Relaxed structures from a DFT study of F on O's site next to La on Zr's site in ZrO2 (P21/c); on the O site with 3 Zr at 2.05 to 2.16 Å

They can include metastable forms, forms that only their symmetry keeps from distorting, and reference structures, such as a clean host or a free molecule. Many lattices were held, and may come from another functional. Learned potentials proposed many of the starting structures, and made any amorphous part.

A supercell with the defect (1 F, 1 La, 95 O and 47 Zr atoms), relaxed in r2SCAN:
144
Lattice="-4.2917 -10.4497 -5.2508 4.2917 -10.4497 5.2508 -11.1685 5.2249 5.2802" pbc="T T T"
Zr -3.4 -10.234 -3.729
O -4.955 -9.083 -2.735
O -4.491 -6.556 -2.508
O -4.409 -11.726 -2.393
O -2.518 -14.759 -1.812
O -2.599 -9.527 -1.833
O -2.616 -4.28 -1.844
O -7.832 -9.546 -1.749
Zr -6.069 -10.627 -1.501
Zr -6.119 -5.489 -1.527
Zr -3.789 -13.292 -1.065
Zr -9.016 -8.049 -1.073
Zr -3.812 -8.049 -1.103
O -2.082 -17.405 -0.815
O -7.229 -12.184 -0.825
O -2.077 -12.163 -0.786
O -12.38 -6.967 -0.794
O -7.281 -6.969 -0.782
O -2.104 -6.928 -0.787
O -5.563 -3.978 -0.16
O -0.246 -19.582 -0.124
O -5.402 -14.404 -0.071
O -0.222 -14.4 -0.104
O -10.566 -9.188 -0.081
O -5.394 -9.164 -0.103
O -0.234 -9.192 -0.109
O -10.559 -3.954 -0.088
O -10.074 -6.485 0.147
O -4.933 -6.509 0.118
O -4.923 -11.718 0.162
O -3.291 -3.577 0.669
O -3.053 -13.951 0.824
O -3.052 -8.733 0.805
O -13.36 -3.503 0.829
O -8.241 -3.474 0.841
O -8.238 -8.705 0.853
Zr -1.338 -18.059 1.102
Zr -6.481 -12.84 1.118
Zr -1.334 -12.832 1.091
Zr -11.646 -7.618 1.14
Zr -6.507 -7.633 1.122
Zr -1.328 -7.632 1.119
Zr -11.637 -2.399 1.134
Zr -6.502 -2.396 1.117
La -1.387 -2.506 1.191
Zr -4.278 -15.453 1.538
Zr 0.914 -15.451 1.52
Zr -9.402 -10.237 1.544
Zr -4.251 -10.233 1.532
Zr 0.914 -10.244 1.524
Zr -4.293 -5.062 1.536
Zr 0.967 -5.05 1.535
Zr -9.406 -5.003 1.548
Zr -4.273 0.245 1.552
O -2.55 -16.558 1.816
O -7.676 -11.332 1.829
O -2.535 -11.34 1.831
O -12.84 -6.103 1.843
O -7.675 -6.094 1.828
O -2.52 -6.113 1.835
O -7.683 -0.886 1.839
O -2.543 -0.684 1.845
O -0.714 -14.361 2.5
O -5.85 -14.322 2.536
O -10.96 -9.109 2.539
O -5.827 -9.116 2.521
O -0.658 -9.14 2.518
O -10.974 -3.878 2.542
O -5.821 -3.892 2.524
O -5.86 1.357 2.538
O -0.21 -11.818 2.726
O -0.527 -4.034 2.663
O -5.348 -1.344 2.747
O -5.356 -17.011 2.756
O -10.471 -11.813 2.755
O -5.346 -11.791 2.77
O -10.503 -6.565 2.768
O -5.364 -6.588 2.758
O -0.181 -6.622 2.75
O -10.501 -1.343 2.774
O -8.65 -14.794 3.442
O -3.535 -14.804 3.443
O -3.486 -9.561 3.442
O -3.432 -4.292 3.385
O -8.634 0.881 3.449
O -8.642 -9.578 3.461
O 1.682 -9.594 3.457
O -8.645 -4.345 3.464
Zr -6.915 -10.665 3.746
Zr -1.772 -10.665 3.735
Zr -6.927 -5.442 3.745
Zr -12.069 -0.233 3.748
Zr -6.918 -0.219 3.746
Zr -6.922 -15.886 3.754
Zr -12.037 -10.67 3.767
Zr -1.744 -5.462 3.75
Zr -12.071 -5.433 3.753
Zr 0.284 -13.373 4.098
Zr -4.663 -2.831 4.145
Zr -9.807 -13.266 4.184
Zr -4.692 -13.276 4.169
Zr -9.829 -8.057 4.171
Zr -4.682 -8.062 4.162
Zr 0.488 -8.071 4.162
Zr -9.838 -2.834 4.186
Zr -9.816 2.395 4.158
F 2.079 -12.135 4.276
O -8.098 -12.18 4.47
O -2.969 -12.173 4.458
O -8.104 -6.959 4.454
O -2.976 -6.948 4.463
O -8.111 -1.729 4.472
O -6.251 -9.18 5.146
O -1.113 -9.178 5.143
O -6.244 -3.956 5.147
O -11.295 1.16 5.111
O -10.911 4.036 5.268
O -10.911 -11.709 5.397
O -5.782 -11.716 5.396
O -0.624 -11.733 5.358
O -10.908 -6.494 5.397
O -5.769 -6.491 5.367
O -0.628 -6.495 5.373
O -10.918 -1.323 5.416
O -5.764 -1.273 5.373
O -3.912 -3.5 6.048
O -9.06 -8.724 6.073
O -3.924 -8.723 6.074
O 1.199 -8.664 6.086
O -9.057 -3.51 6.093
O -9.081 1.751 6.099
Zr -7.338 -7.623 6.362
Zr -2.2 -7.621 6.363
Zr -7.328 -2.401 6.354
Zr -5.111 -10.23 6.794
Zr -5.082 -5.018 6.767
O -8.548 -11.343 7.095
O -8.52 -6.108 7.097
O -3.379 -6.103 7.079
O -8.499 -0.899 7.097
O -6.681 -9.103 7.764
O -6.68 -3.898 7.781
O -6.18 -6.574 7.967
Zr -7.684 -5.354 8.942
